First-principles data

Co adatom on Cu(111) by transition-state theory on PBEsol with r²SCAN+rVV10's prefactor (remark: the same calculation in r2SCAN+rVV10 missed its lab check on barriers; only a scale, as the barrier is under 3 kT) -> per-path rate constant for hopping in the lowest-barrier direction at 25 °C 3e+11 s⁻¹, per-path rate constant for hopping in the lowest-barrier direction at 100 °C 4.4e+11 s⁻¹, per-path rate constant for hopping in the lowest-barrier direction at 250 °C 6.9e+11 s⁻¹, per-path rate constant for hopping in the lowest-barrier direction at 400 °C 8.9e+11 s⁻¹
single Ru adatom on Ru(0001) with 25% of the surface-layer atoms replaced by Ta by transition-state theory on PBEsol with r²SCAN+rVV10's prefactor (remark: not checked against measurements; functionals disagree on its spin; the added element's arrangement is assumed) -> per-path rate constant for hopping in the lowest-barrier direction at 25 °C 230 s⁻¹, per-path rate constant for hopping in the lowest-barrier direction at 100 °C 24000 s⁻¹, per-path rate constant for hopping in the lowest-barrier direction at 250 °C 4.8e+06 s⁻¹, per-path rate constant for hopping in the lowest-barrier direction at 400 °C 9.1e+07 s⁻¹